Calculated properties

[r2SCAN+rVV10] amorphous SiO2 with 4.1 OH/nm², band of the O-H stretch of hydrogen-bonded OH bonded to Si (the 2nd highest in wavenumber of 3 such; one mode per cell) at the reacting site after the step O-H* + SiMe3(OMe) → O-SiMe2(OMe)* + CH4, A_cell = 1.5 nm² (remark: one small patch, and a learned potential made the glass; the product may have lower forms): mean length of the stretching bonds = 0.982 Å, Cartesian force constant between the bond's two atoms (along the bond) = 39.6 eV/Å², hydrogen-bond length from H to O = 1.66 Å
[GGA-PBEsol] Hf0.5Zr0.5O2 in space group Pca2₁ (No. 29), in-plane cell vectors of the polar phase's (011) plane scaled by 0% biaxial strain, own orientation of lowest energy, one special quasi-random Hf16Zr16O64 cell (remark: not checked against measurements): shortest edge of the pseudocubic cell = 5.034 Å, middle edge of the pseudocubic cell = 5.056 Å, longest edge of the pseudocubic cell = 5.242 Å
[HSE06 on r2SCAN geometries] amorphous oxide of In and Zn in the atomic ratio 1:2, In atom (bonded to 6 O; to 5 O without the defect; 2.88 Å from the defect) at interstitial H (charge +1; as a hydroxyl; nearest metals Zn at 2.5 Å, Zn at 2.5 Å, Zn at 2.7 Å, Zn at 2.7 Å and In at 2.8 Å) (remark: such values missed their lab check, which had only other elements; a learned potential made the glass): quadrupole coupling C_Q of ¹¹⁵In = 276 MHz
[B2GP-PLYP-D3(BJ)//ωB97X-D3(BJ)] gas-phase dissociative electron attachment e⁻ + TeMe(NiPr2) → TeMe⁻ + NiPr2 (remark: not checked against measurements): thermochemical threshold energy at 0 K = 0.12 eV
[ωB97M-V//ωB97X-D3(BJ)] gas-phase ligand exchange Co(EtCp)2 + AlH3 → CoH(EtCp) + AlH2(EtCp) (remark: not checked against measurements): transition-state enthalpy at 298 K (relative to the separated reactants, doublet path, step 1 of 2) = 23.8 kJ/mol
[GGA-PBEsol] zinc-blende GeSi [F-43m], Rh on Si's site, ordered model, neutral, 1 unpaired electron (remark: rough, as its electronic state depends on the k-points): on-site force constant of Rh (softest direction) = 13.3 eV/Å², on-site force constant of Rh (intermediate direction) = 13.3 eV/Å², on-site force constant of Rh (stiffest direction) = 15.2 eV/Å²
[r2SCAN with half a core hole] amorphous oxide of Ga and Zn in the atomic ratio 1:5, O atom (neighbours Zn at 1.95 Å (which has 3 O), Zn at 1.97 Å (4 O), Zn at 2.02 Å (4 O), Zn at 2.02 Å (4 O); 2.99 Å from the defect) at an O vacancy (charge 0; the missing O was bonded to 2 Ga and 1 Zn; nearest metals Ga at 1.5 Å, Ga at 1.5 Å, Zn at 2.1 Å, Zn at 3.0 Å and Zn at 3.4 Å), broadened by 1 eV, energy scale aligned to the experimental peak of ZnO (remark: not checked against measurements; a learned potential made the glass): peak cross-section of the O K-edge absorption (1st of 4 peaks) = 1.03 Mb, peak cross-section of the O K-edge absorption (2nd of 4 peaks) = 1.02 Mb, peak cross-section of the O K-edge absorption (3rd of 4 peaks) = 1.01 Mb, peak cross-section of the O K-edge absorption (4th of 4 peaks) = 0.59 Mb
[r2SCAN meta-GGA] Hf0.5Zr0.5O2 in the polar orthorhombic Pca2_1 structure doped with Si at 3.12% of cation sites and containing uncompensated O vacancies at 3.12% of O sites, no applied stress, Zr16Hf15SiO62 quasirandom supercell (one configuration), homogeneous reversal via polar-spacer layer interchange (remark: not checked against measurements): energy of the reversed state relative to the start, with the dopants left in place = 19.1 meV per formula unit, spontaneous polarization (half the charge switched along c) = 50.3 μC/cm²
[ωB97X-D3(BJ)] pre-reaction complex of the gas-phase protolysis MoCl3F + HF → MoCl2F2 + HCl, triplet state: Mo-Cl distance (bond that the reaction breaks) = 2.27 Å, Mo-Cl Mayer bond order (bond that the reaction breaks) = 1.01, H-F distance (bond that the reaction breaks) = 0.94 Å, H-F Mayer bond order (bond that the reaction breaks) = 0.91, Mo-F distance (bond that the reaction forms) = 2.41 Å, Mo-F Mayer bond order (bond that the reaction forms) = 0.19
[LAK on r2SCAN geometries] amorphous oxide of In and Zn in the atomic ratio 1:5, Zn atom (bonded to 5 O at 1.94 to 2.49 Å), defect-free, melt-quenched sample 3 (remark: such values missed their lab check; a learned potential made the glass): quadrupole coupling C_Q of ⁶⁷Zn = -21.9 MHz
[G0W0@ωB97X-D3(BJ)//ωB97X-D3(BJ)] gaseous GeMe2Br2, name: dibromodimethylgermane: binding energy of occupied level 1 (counted from the highest, with levels of like energy grouped) = 10.4 eV, binding energy of occupied level 2 (counted from the highest, with levels of like energy grouped) = 10.4 eV, binding energy of occupied level 3 (counted from the highest, with levels of like energy grouped) = 10.8 eV, binding energy of occupied level 4 (counted from the highest, with levels of like energy grouped) = 12.2 eV, binding energy of occupied level 5 (counted from the highest, with levels of like energy grouped) = 12.3 eV, binding energy of occupied level 6 (counted from the highest, with levels of like energy grouped) = 14.8 eV
[ωB97M-V//r2SCAN+rVV10] fluorinated (-111)-oriented slab of monoclinic ZrO2 with 18.0 × 10¹⁴ fluorine atoms per cm², reaction Zr(NMe2)* + F* + HNMe2(g) → Zr(NMe2)2* + HF(g) at a top Zr atom (originally bonded to 6 F; already out on the surface, 6.4 Å from its lattice site), rebuilt surface structure, A_cell = 1.33 nm² (remark: not checked against measurements; includes a rearrangement of the surface; the surface has many rebuilt forms, and lower ones may exist; the surface is metastable, as it has a lower form): reaction energy of the ligand's uptake = 0.96 eV
[optB88-vdW on rev-vdW-DF2 geometries] bare rutile SnO2(110), ordered monolayer of the thiol C10H5F17S (R-SH → RS* + H*, R = 1H,1H,2H,2H-perfluorodecyl, H* on a surface anion), 1.86 molecules per nm², 2 per cell (remark: this kind of calculation missed its lab check; sensitive to the slab's thickness; such changes were mostly too negative): change in work function on coating (the step in the vacuum level, with no band bending) = -0.51 eV
[LAK on r2SCAN geometries] amorphous phase of In-Ga-Zn-O with 2:1:3 cation stoichiometry, O atom (bonded to 2 In and 1 Zn at 1.92 to 2.11 Å), defect-free, melt-quenched sample 3 (remark: such values missed their lab check; a learned potential made the glass): quadrupole coupling C_Q of ¹⁷O = 5.31 MHz
[r2SCAN+rVV10] amorphous InGaZnO4 with 6.9 OH per nm², band of the O-H stretch of OH bonded to two Zn (one mode per cell) at the reacting site after the step O-H* + O-SiH2(NEt2)* → (O)2SiH2* + HNEt2 (earlier: SiH2(NEt2)2 binds at O-H and loses NEt2 as HNEt2), 1.2 nm² cell (remark: not checked against measurements; one small patch, and a learned potential made the glass; the product may have lower forms): infrared intensity (per cell, field normal to the surface) = 26 km/mol
[binary-encounter-Bethe (BEB) theory on G0W0 levels//ωB97X-D3(BJ)] gaseous SbClBr2, name: dibromochloroantimony (remark: not checked against measurements): total electron-impact ionization cross section at 12 eV = 0.765 Å², total electron-impact ionization cross section at 15 eV = 3.58 Å², total electron-impact ionization cross section at 20 eV = 7.87 Å², total electron-impact ionization cross section at 30 eV = 13.0 Å², total electron-impact ionization cross section at 50 eV = 16.3 Å², total electron-impact ionization cross section at 70 eV = 16.3 Å²
[r2SCAN meta-GGA] O-deficient orthorhombic Pca2_1 ZrO2 with uncompensated vacancies on 3.12% of the O sites, (001) film strained 0% biaxially, Zr32O62 model cell, O migrating across the cation planes during uniform switching via Pbcm (remark: not checked against measurements): switching barrier = 126.9 meV per formula unit, energy of the reversed state relative to the start, with the dopants left in place = 2.0 meV per formula unit, spontaneous polarization (half the charge switched along c) = 66.0 μC/cm²
[ωB97M-V/SMD//B3LYP-D4] wet chemical oxidation of the Si-Si bond of SiH(SiH3)(OH)-SiH3 (Si cluster model) with aqueous H2SO5, multi-step oxidation pathway, 3 extra explicit waters, 1 mol L⁻¹ pre-associated etchant (remark: this method missed its lab check; probably too high, as this functional overestimates saddles with a long O-O bond): Gibbs energy barrier at 25 °C (largest rise from the reactants or any minimum reached first) = 92.0 kJ/mol, log10 of the Eyring rate per bond in s⁻¹ (25 °C, 1 mol/L of preassociated etchant) = -3.3
[HSE06 on r2SCAN+rVV10 geometries] polar o-phase HfO2 (Pca21, No. 29) with anion-site fractions of 3.12% N and 3.12% H, unstressed, Hf32O60N2H2 simulation cell, uniform polarization switching through a tetragonal intermediate structure: calculated band gap (at the transition state) = 5.77 eV
[rev-vdW-DF2 on r2SCAN+rVV10 geometries] a-LaAlO3, reaction Al-O + H2O → Al-OH + H-O of one molecule with one Al-O bond, for the bond that gave the lowest TS in the search (remark: barely checked against measurements; a learned potential made the glass; probably about 0.2 eV too low, to judge by coupled cluster on molecules; the search is unsure in glasses with a metal; the molecule may have easier ways to react; the attacked bond doesn't fully break; includes the molecule's move from another atom, where it may react more easily): activation barrier (from the molecule's lowest state beside the bond) = 0.04 eV
[PBEsol on r2SCAN geometries] added Hf atom in a-W36Si14N50, relaxed from the largest voids, site-averaged (remark: the same calculation in r2SCAN missed its lab check; a learned potential made the glass; an estimate, as the glass settled further at some sites; single hops understate the barrier to diffusion): solution energy at the easiest hop's saddle (against bulk Hf) = -0.13 eV
[HISS] an O vacancy near the interface of amorphous Al2O3 on monolayer MoS2, 5.3 Å into the amorphous Al2O3 from interface 2, at a site bonded to 3 Al (remark: one site in one model; shallow levels aren't counted; a nearby site is lower; a lower state of another sort isn't counted; a lower structure may be missing): stable charge across the gap of monolayer MoS2 = 2 e
[PBE0-D3(BJ)/SMD//B3LYP-D4 with 12 explicit outer waters] aqueous complex formation ([Ba(H2O)9]^2+ + C2H4NO2^- = [Ba(C2H4NO2)(H2O)8]^+ + H2O), ligand, in any protonation state: glycinate (remark: the same calculation in ωB97M-V/SMD missed its lab check; the method's mean absolute error on like measurements is 3.3 log units): log10 of the binding constant at 25 °C = 3.1
[r2SCAN ΔSCF on r2SCAN+rVV10 geometries] β-phase Ga2O3 (010) facet with a hydroxyl layer of 5.8 terminally bound and 5.8 bridge-bonded OH per nm², surface Ga atom (bonded to 4 O, and to S of the adsorbate; 1.9 Å below the adsorbate-free surface's top heavy atom) beside the adsorbed product of the step OH* + H2S → SH* + H2O, at a coverage of 0.73/nm² (remark: its lab check passed, but had no case like this; the product may have lower forms): core-level Ga 2p3/2 binding-energy shift (relative to the substrate's own line) = 0.08 eV, initial-state part of the Ga 2p3/2 shift (relative to the substrate's own line) = 0.21 eV, final-state (screening) part of the Ga 2p3/2 shift (relative to the substrate's own line) = -0.13 eV
[DD-r2SCAN] β-Si3N4, complex formed by a vacancy on the nitrogen sublattice and hafnium at the silicon position, nitrogen site having 3 silicon neighbours, mean distance 1.73 Å, excess of spin-up over spin-down worth 0 μB at charge -1 and 1 μB at charge -2, charge -2 relaxed to a metastable form (remark: such barriers missed their lab check, and real ones can be far lower): classical capture barrier from the configuration-coordinate curves (electron capture at charge -1) = 0.19 eV, Marcus capture barrier (electron capture at charge -1) = 0.17 eV
[RPBE on r2SCAN+rVV10 geometries] one Nb atom on a free-standing pristine SnS2 monolayer with the octahedral 1T structure (remark: the same calculation in r2SCAN+rVV10 missed its lab check; may not be converged; a lower state that displaces an atom of the sheet isn't counted): binding energy (at its deepest site, against the free atom, positive if bound) = 5.13 eV
[ωB97M-V/SMD//B3LYP-D4 with 12 explicit outer waters] [Ce(C2H6O2)(H2O)6]³⁺(aq), square antiprismatic, doublet, ligand bound by 2 alcohol OH, protonated at coordinated alcohol O ×2; ligand, in any protonation state: ethylene glycol: total intrinsic atomic orbital charge on the outer waters = 0.74 e
[r2SCAN meta-GGA] an O vacancy near the interface of HfSiO4 on Si(001), 0.7 Å into the amorphous HfSiO4 from interface 2, the lower (001) face of Si against HfSiO4, at a site bonded to 2 Hf + 1 Si (remark: one site in one model; one charge is only metastable; the same calculation in HSE06 missed its lab check): transition level above valence band of Si (+1/0) = -0.39 eV
[PBEsol on HSE06 geometries] monoclinic ZrO2 [P21/c], Nb on Zr's site next to interstitial F, charge -2, spin 1, about C1 symmetry, nucleus: Zr with 7 O at 2.08 to 2.25 Å, 3.51 Å from the atom with the most spin (remark: not checked against measurements): quadrupole coupling eQVzz/h of ⁹¹Zr = -17.6 MHz
[HSE06 hybrid DFT] Si on Ga's site with added H near the interface of Si3N4 on the polar faces of Al0.25Ga0.75N, 3.2 Å into the Al0.25Ga0.75N from interface 1, the metal face, (0001), of Al0.25Ga0.75N against Si3N4 (remark: one site in one model; the passivant doesn't stay bonded at the defect): net spin moment (charge state +2) = 0.00 μB
[transition-state theory on rev-vdW-DF2 on r2SCAN+rVV10 geometries] one Si atom on suspended monolayer h-BN with a tetravacancy from removing one N and its three nearest neighbours, its 6 edge atoms each passivated by one H (remark: not checked against measurements; the atom probably desorbs more easily than it passes; assumes that the spin changes freely; rough, by a factor of ten or more; no tunnelling): log10 of the rate of crossing the barrier through the sheet in s⁻¹ (from where it lands, 25 °C) = -6.2, log10 of the rate of crossing the barrier through the sheet in s⁻¹ (from where it lands, 400 °C) = 3.9
[r2SCAN+rVV10] free-standing (101) slab of polar orthorhombic (Pca21) HfO2 with 8 cation layers, polar axis ∥ c, double-sided HCl adsorption at 3 per 36 Å² per face (remark: not checked against measurements; it may have no barrier to the lower form; only metastable): mean cation Bader charge in cation layer 7 (counted from the polarization's positive face) = 2.68 e, mean cation Bader charge in cation layer 8 (counted from the polarization's positive face) = 2.60 e